Simulation summary

bare W(110) surface, reaction Hf(NMe2)4 → C8H23HfN4* + H* (by C-H scission; Hf(NMe2)4 = tetrakis(dimethylamido)hafnium) at a full inhibitor layer of benzenethiol (bound by PhSH → C6H5* + S* + ½ H2; 2.0 per nm²), less one molecule per cell,, lateral cell area 1.48 nm², under 10 Pa of gas; transition-state theory on rev-vdW-DF2//r2SCAN+rVV10 (remark: not checked against measurements; with estimated vibrations); activation energy of the reaction from the adsorbed state, from the local Arrhenius slope at 250 °C 0.50 eV; lg(k/s⁻¹) for the reaction starting from the adsorbed state, 250 °C 8.2; log10 of the rate constant of the reverse reaction in s⁻¹ at 250 °C 3.0; log10 of the reactive sticking probability at 250 °C -1.9
bare Ru(0001) surface, reaction Hf(MeCp)2Me(OMe) → C14H19HfO* + H* (by C-H scission; Hf(MeCp)2Me(OMe) = methoxo(methyl)bis(methylcyclopentadienyl)hafnium) at a full inhibitor layer of (dimethylamino)trimethylsilane (bound by SiMe3(NMe2) → SiC5H14N* + ½ H2; 1.9 per nm²), lateral cell area 1.57 nm², under 10 Pa of gas; transition-state theory on optB88-vdW//r2SCAN+rVV10 (remark: not checked against measurements; an unconfirmed saddle; the inhibitors move aside, over an unknown barrier; with estimated vibrations); activation energy of the reaction from the adsorbed state, from the local Arrhenius slope at 250 °C 0.83 eV; lg(k/s⁻¹) for the reaction starting from the adsorbed state, 250 °C 2.5; log10 of the rate constant of the reverse reaction in s⁻¹ at 250 °C 9.9; log10 of the reactive sticking probability at 250 °C -9.1
bare Ge(100), with buckled dimers (p(2×2)), reaction Ge2H6 → GeH2(GeH3)* + H*, 1.28 nm² cell, gas at 10 Pa; transition-state theory on r2SCAN+rVV10 (remark: this method missed its lab check on sticking probabilities; a lower path may exist; with estimated vibrations); activation energy of the reaction from the adsorbed state, from the local Arrhenius slope at 250 °C 0.46 eV; log10 A (s⁻¹), reaction from the adsorbed state, 250 °C 14.2; lg(k/s⁻¹) for the reaction starting from the adsorbed state, 250 °C 9.7; log10 of the rate constant of the reverse reaction in s⁻¹ at 250 °C -1.6; lg(rf / s⁻¹) per site, reverse reaction excluded, T = 250 °C 3.1
SiOCH, modeled as methylated amorphous SiO2 with 2.8 Si-CH3 and 1.4 OH per nm², reaction O-H* + MoO2Cl2 → O-MoO2Cl* + HCl at a full inhibitor layer of bis(dimethylamino)dimethylsilane (bound by SiMe2(NMe2)2 + H* → SiC4H12N* + C2H7N; 0.7 per nm²), lateral cell area 1.45 nm², under 10 Pa of gas; transition-state theory on optB88-vdW//r2SCAN+rVV10 (remark: not checked against measurements; one patch of a glass that a learned potential made; the slab may have a lower form; with estimated vibrations); activation energy of the reaction from the adsorbed state, from the local Arrhenius slope at 400 °C 0.99 eV; lg(k/s⁻¹) for the reaction starting from the adsorbed state, 400 °C 5.1; log10 of the rate constant of the reverse reaction in s⁻¹ at 400 °C 8.5; Arrhenius desorption energy E_des of the gaseous product, T = 400 °C 0.29 eV; log10 of the first-order rate constant for desorption of the gaseous product in s⁻¹ at 400 °C 12.7; log10 of the reactive sticking probability at 400 °C -7.6
amorphous Al2O3 surface with an OH density of 7.2 nm⁻², reaction [C5H7O2]* + Mo(MeCp)(CO)2(NO) → [C5H7O2]Mo(MeCp)(CO)(NO)* + CO (Mo(MeCp)(CO)2(NO) = dicarbonyl(methylcyclopentadienyl)(nitrosyl)molybdenum) at a full inhibitor layer of acetylacetone (enol) (bound by Hacac + OH* → C5H7O2* + H2O; 3.6 per nm²), lateral cell area 1.11 nm², under 10 Pa of gas; transition-state theory on r2SCAN+rVV10 (remark: not checked against measurements; an unconfirmed saddle; one patch of a glass that a learned potential made; the slab has a lower form; with estimated vibrations); activation energy of the reaction from the adsorbed state, from the local Arrhenius slope at 250 °C 1.69 eV; log10 A (s⁻¹), reaction from the adsorbed state, 250 °C 11.3; lg(k/s⁻¹) for the reaction starting from the adsorbed state, 250 °C -4.9; log10 of the rate constant of the reverse reaction in s⁻¹ at 250 °C 8.3; log10 of the reactive sticking probability at 250 °C -17.8
amorphous Si3N4 with 4.3 NH2 and 4.3 NH per nm², reaction [C7H5O2]* + HfCl4 → Cl* + [C7H5O2]HfCl3 at a full inhibitor layer of benzoic acid (bound by PhCOOH + NH2* → C7H5O2* + NH3; 4.3 per nm²), 1.16 nm² cell, gas at 10 Pa; transition-state theory on ωB97M-V//r2SCAN+rVV10 (remark: not checked against measurements; a higher saddle may lie on the way; its edge-sharing tetrahedra may be unusually reactive; one patch of a glass that a learned potential made; the slab has a lower form; with estimated vibrations); activation energy of the reaction from the adsorbed state, from the local Arrhenius slope at 250 °C 2.46 eV; lg(k/s⁻¹) for the reaction starting from the adsorbed state, 250 °C -12.9; log10 of the rate constant of the reverse reaction in s⁻¹ at 250 °C -2.7; log10 of the reactive sticking probability at 250 °C -25.7
H-capped silicon (100)-(2×1) surface, one H on each atom of the dimers, reaction PH3 → PH2* + H* (opening one of the surface's Si-Si bonds), lateral cell area 1.18 nm², under 10 Pa of gas; transition-state theory on optB88-vdW//r2SCAN+rVV10 (remark: r2SCAN+rVV10 missed its lab check on sticking probabilities); activation energy of the reaction from the adsorbed state, from the local Arrhenius slope at 250 °C 1.45 eV; lg(k/s⁻¹) for the reaction starting from the adsorbed state, 250 °C -2.5; log10 of the rate constant of the reverse reaction in s⁻¹ at 250 °C -3.2; lg(rf / s⁻¹) per site, reverse reaction excluded, T = 250 °C -10.9
amorphous HfO2 surface with an OH density of 6.7 nm⁻², reaction [C4H4N]* + HfCl4 → Cl* + [C4H4N]HfCl3 at a full inhibitor layer of pyrrole (bound by pyrrole + OH* → C4H4N* + H2O; 3.3 per nm²), less one molecule per cell,, lateral cell area 1.19 nm², under 10 Pa of gas; transition-state theory on ωB97M-V//r2SCAN+rVV10 (remark: not checked against measurements; from a constrained structure, not a true saddle; one patch of a glass that a learned potential made; the products lie above the transition state; with estimated vibrations); activation energy of the reaction from the adsorbed state, from the local Arrhenius slope at 250 °C 1.37 eV; lg(k/s⁻¹) for the reaction starting from the adsorbed state, 250 °C -0.1; log10 of the reactive sticking probability at 250 °C 0.0
monoclinic ZrO2(-111), hydroxylated (4.5 bridging OH per nm²), reaction O-H* + HfCl4 → O-HfCl3* + HCl at a full inhibitor layer of bis(dimethylamino)dimethylsilane (bound by SiMe2(NMe2)2 + H* → SiC4H12N* + C2H7N; 2.3 per nm²), less one molecule per cell,, lateral cell area 1.33 nm², under 10 Pa of gas; transition-state theory on ωB97M-V//r2SCAN+rVV10 (remark: not checked against measurements; with estimated vibrations); activation energy of the reaction from the adsorbed state, from the local Arrhenius slope at 250 °C 1.28 eV; lg(k/s⁻¹) for the reaction starting from the adsorbed state, 250 °C 0.7; log10 of the rate constant of the reverse reaction in s⁻¹ at 250 °C 7.8; Arrhenius desorption energy E_des of the gaseous product, T = 250 °C 0.26 eV; log10 of the first-order rate constant for desorption of the gaseous product in s⁻¹ at 250 °C 12.7; log10 of the reactive sticking probability at 250 °C 0.0
bare Mo(110) surface, reaction [C4H9S]* + TaCl5 → Cl* + [C4H9S]TaCl4 at a full inhibitor layer of butanethiol (bound by BuSH → C4H9S* + ½ H2; 5.9 per nm²), lateral cell area 1.54 nm², under 10 Pa of gas; transition-state theory on optB88-vdW//r2SCAN+rVV10 (remark: not checked against measurements; an inhibitor lifts off the surface, over an unknown barrier; from a constrained structure, not a true saddle; includes a rearrangement of the surface; the top may be a constrained point on the way into the layer; with estimated vibrations); activation energy of the reaction from the adsorbed state, from the local Arrhenius slope at 400 °C 2.11 eV; lg(k/s⁻¹) for the reaction starting from the adsorbed state, 400 °C -3.2; log10 of the reactive sticking probability at 400 °C -15.2
W native oxide, modeled as a-WO3 with 4.1 OH/nm², reaction O-H* + RuCp2 → O-Ru(C5H5)* + CpH (RuCp2 = bis(cyclopentadienyl)ruthenium), lateral cell area 1.46 nm², under 10 Pa of gas; transition-state theory on r2SCAN+rVV10 (remark: this method missed its lab check on sticking probabilities; an approximate top, which may be no true saddle; one patch of a glass that a learned potential made; with estimated vibrations); activation energy of the reaction from the adsorbed state, from the local Arrhenius slope at 250 °C 1.07 eV; log10 A (s⁻¹), reaction from the adsorbed state, 250 °C 13.1; lg(k/s⁻¹) for the reaction starting from the adsorbed state, 250 °C 2.8; log10 of the rate constant of the reverse reaction in s⁻¹ at 250 °C 12.2; log10 of the reactive sticking probability at 250 °C -5.7
bare Cu(111) surface, reaction MoCl5 → MoCl4* + Cl* at a full inhibitor layer of 3-hexyne (bound by hexyne → C6H9* + ½ H2; 2.7 per nm²), less one molecule per cell,, lateral cell area 1.48 nm², under 10 Pa of gas; transition-state theory on r2SCAN+rVV10 (remark: not checked against measurements; an unconfirmed saddle; the inhibitors move aside, over an unknown barrier; with estimated vibrations); activation energy of the reaction from the adsorbed state, from the local Arrhenius slope at 400 °C 0.27 eV; log10 A (s⁻¹), reaction from the adsorbed state, 400 °C 13.2; lg(k/s⁻¹) for the reaction starting from the adsorbed state, 400 °C 11.2; log10 of the rate constant of the reverse reaction in s⁻¹ at 400 °C 12.3; lg(rf / s⁻¹) per site, reverse reaction excluded, T = 400 °C 4.1
clean TiN (100) facet, reaction C6H6N* + H2 → aniline + H* at a full inhibitor layer of aniline (bound by aniline → C6H6N* + ½ H2; 4.5 per nm²), lateral cell area 1.78 nm², under 10 Pa of gas; transition-state theory on optB88-vdW//r2SCAN+rVV10 (remark: r2SCAN+rVV10 missed its lab check on layers' densities and losses); activation energy of the reaction from the adsorbed state, from the local Arrhenius slope at 250 °C 0.50 eV; lg(k/s⁻¹) for the reaction starting from the adsorbed state, 250 °C 7.0; log10 of the rate constant of the reverse reaction in s⁻¹ at 250 °C 11.4; Arrhenius desorption energy E_des of the gaseous product, T = 250 °C 1.68 eV; log10 of the first-order rate constant for desorption of the gaseous product in s⁻¹ at 250 °C 2.4; log10 of the reactive sticking probability at 250 °C -15.6
AlN(0001), with NH2 on three in four of the top Al atoms and NH3 on the rest, reaction N-H* + hexyne → N-(hexyne·H)* (hexyne = 3-hexyne), 1.00 nm² cell, gas at 10 Pa; transition-state theory on ωB97M-V//r2SCAN+rVV10 (remark: r2SCAN+rVV10 missed its lab check on sticking probabilities; a higher saddle may lie on the way; a lower path may exist; the polar slab has an unscreened field); activation energy of the reaction from the adsorbed state, from the local Arrhenius slope at 250 °C 2.16 eV; lg(k/s⁻¹) for the reaction starting from the adsorbed state, 250 °C -9.5; log10 of the rate constant of the reverse reaction in s⁻¹ at 250 °C -5.0; lg(rf / s⁻¹) per site, reverse reaction excluded, T = 250 °C -17.1
Cu2O(100) slab with 5.6 bridge-bonded OH per nm² (native Cu oxide model), reaction Ru(EtCp)2 → C14H17Ru* + H* (by C-H scission, and then H2O leaves to the gas; Ru(EtCp)2 = bis(ethylcyclopentadienyl)ruthenium) at a full inhibitor layer of (dimethylamino)trimethylsilane (bound by SiMe3(NMe2) + H* → SiC3H9* + C2H7N; 2.8 per nm²), less one molecule per cell,, lateral cell area 1.43 nm², under 10 Pa of gas; transition-state theory on rev-vdW-DF2//r2SCAN+rVV10 (remark: not checked against measurements; from a constrained structure, not a true saddle; the highest top is that of the by-product's leaving; the true top may be higher; with estimated vibrations); activation energy of the reaction from the adsorbed state, from the local Arrhenius slope at 250 °C 1.66 eV; lg(k/s⁻¹) for the reaction starting from the adsorbed state, 250 °C -3.0; log10 of the reactive sticking probability at 250 °C -15.4
bare Pt(111), reaction HfCl4 → HfCl3* + Cl* at a full inhibitor layer of trimethoxy(propyl)silane (bound by Si(nPr)(OMe)3 → SiC6H15O3* + ½ H2; 1.8 per nm²), 1.67 nm² cell, gas at 10 Pa; transition-state theory on r2SCAN+rVV10 (remark: not checked against measurements; from a constrained structure, not a true saddle; the top may be a constrained point on the way into the layer; with estimated vibrations); activation energy of the reaction from the adsorbed state, from the local Arrhenius slope at 250 °C 0.50 eV; log10 A (s⁻¹), reaction from the adsorbed state, 250 °C 13.5; lg(k/s⁻¹) for the reaction starting from the adsorbed state, 250 °C 8.6; log10 of the rate constant of the reverse reaction in s⁻¹ at 250 °C 9.2; lg(rf / s⁻¹) per site, reverse reaction excluded, T = 250 °C 4.1